According to DFT-LDA, CuAl in Pm-3m, No. 221 (+1.6% equibiaxial strain in (001)) (remark: doubtful) has an elastic strain energy of -4.472 meV/atom.

At the PET-MAD-S 1.6+D3(BJ) (machine-learned potential) level, tetragonal ZrO2 (+3% strain along [100], no Poisson relaxation) shows an elastic strain energy of 11.51 meV/atom and an axial stress under uniaxial loading (tensile positive) of 10.50 GPa.

At the GFN1-xTB (tight binding) level, Pb5SeTe4 in C2/m (+1% biaxial strain in the (010) plane) shows an elastic strain energy of 3.157 meV/atom and a mean in-plane normal stress in the tension-positive convention of 1.703 GPa.

At the r²SCAN+D3(BJ) level, ZrSn2S3Se3 in P3m1, No. 156 (+1% equibiaxial strain in (0001), other strain components zero) shows an elastic strain energy of 2.345 meV/atom and a mean in-plane normal stress in the tension-positive convention of 1.497 GPa.

At the MACE-MPA-0 (machine-learned potential) level, MoSi2-type Au2Al (+1% equibiaxial strain in (001)) shows an elastic strain energy of 0.855 meV/atom and a mean in-plane normal stress in the tension-positive convention of 0.822 GPa.

According to HSE06 hybrid DFT, CGe2Si5 in P3m1, No. 156 (+2.25% shear, axes [11-20] and [1-100]) has an elastic strain energy of 1.858 meV/atom and a τ of 1.514 GPa.

At the PET-OMat-S (machine-learned potential) level, W3Te4 in P63/m, No. 176 (uniaxial [1-100] strain of +1.5%) shows an elastic strain energy of 1.775 meV/atom and an axial stress under uniaxial loading (tensile positive) of 1.463 GPa.

At the r2SCAN meta-GGA level, Cd4HgTe5 in R3m, No. 160 (+1.5% shear, axes [11-20] and [0001]) shows an elastic strain energy of 0.301 meV/atom and a τ of 0.182 GPa.

According to DFT (PBEsol), BaMg2SeS2 in Immm, No. 71 (uniaxial [001] strain of +1.5%) has an elastic strain energy of 1.360 meV/atom and an axial stress under uniaxial loading (tensile positive) of 1.224 GPa.

According to PET-OMAD-S (machine-learned potential), Si3CGe2 in I-4m2, No. 119 (uniaxial [110] strain of -2.4%) has an elastic strain energy of 3.306 meV/atom and an axial stress under uniaxial loading (tensile positive) of -2.533 GPa.

At the MACE-MPA-0 (machine-learned potential) level, Sr2Au3Ge in R-3m, No. 166 (-0.75% equibiaxial strain in (0001)) shows an elastic strain energy of 0.512 meV/atom and a mean in-plane normal stress in the tension-positive convention of -0.469 GPa.

At the optPBE-vdW level, ZnHgO2 in C2/c (-4.5% biaxial strain in the (001) plane, other dimensions held) shows an elastic strain energy of 50.27 meV/atom and a mean in-plane normal stress in the tension-positive convention of -14.00 GPa.

According to r2SCAN meta-GGA, TaP in I41md, No. 109 (uniaxial [001] strain of -2.4%) has an elastic strain energy of 6.916 meV/atom and an axial stress under uniaxial loading (tensile positive) of -5.834 GPa.

According to GFN1-xTB (tight binding), GeBi2SeTe3 in R3m (+3.6% biaxial strain in the (11-20) plane, other dimensions held) has an elastic strain energy of 24.18 meV/atom and a mean in-plane normal stress in the tension-positive convention of 2.833 GPa.

At the MACE-MPA-0 (machine-learned potential) level, tetragonal PdO in P42/mmc (+3% uniaxial strain along [001]) shows an elastic strain energy of 3.960 meV/atom and an axial stress under uniaxial loading (tensile positive) of 3.309 GPa.

According to r²SCAN+rVV10, α-GeSe (uniaxial [010] strain of +1%) has an elastic strain energy of 0.394 meV/atom and an axial stress under uniaxial loading (tensile positive) of 0.544 GPa.

According to PET-MAD-S 1.6 (machine-learned potential), ZnCdAt4 in P2221 (+1.8% shear strain between [010] and [001]) (remark: doubtful: it relaxed to a cell whose proportions differ from the given one's by over 8%) has an elastic strain energy of 0.233 meV/atom and a τ of 0.116 GPa.

According to MACE-MPA-0+D3(BJ) (machine-learned potential), CdAlSbSe in R3m, No. 160 (-2% equibiaxial strain in (0001)) has an elastic strain energy of 6.386 meV/atom and a mean in-plane normal stress in the tension-positive convention of -1.843 GPa.

According to PET-OMAD-S (machine-learned potential), NaAlAsH in P63mc, No. 186 (uniaxial [11-20] strain of -1%) has an elastic strain energy of 0.508 meV/atom and an axial stress under uniaxial loading (tensile positive) of -0.855 GPa.

According to GFN1-xTB (tight binding), Cu (+1.5% equibiaxial strain in (110)) has an elastic strain energy of 1.407 meV/atom and a mean in-plane normal stress in the tension-positive convention of 1.259 GPa.

According to optB86b-vdW, kawazulite (Bi2Te2Se) (uniaxial [1-100] strain of +1.5%) has an elastic strain energy of 1.148 meV/atom and an axial stress under uniaxial loading (tensile positive) of 0.760 GPa.

According to r²SCAN-L, K2NaBi in P63/mmc, No. 194 (-2% equibiaxial strain in (0001)) has an elastic strain energy of 4.088 meV/atom and a mean in-plane normal stress in the tension-positive convention of -0.737 GPa.

According to DFT (PBEsol), SrCu2O2 in I41/amd, No. 141 (uniaxial [001] strain of -1%) has an elastic strain energy of 0.644 meV/atom and an axial stress under uniaxial loading (tensile positive) of -1.436 GPa.

At the DFT (PBEsol) level, Cs2SrMg2S4 in C2/m, No. 12 (+0.8% equibiaxial strain in (001)) shows an elastic strain energy of 0.713 meV/atom and a mean in-plane normal stress in the tension-positive convention of 0.491 GPa.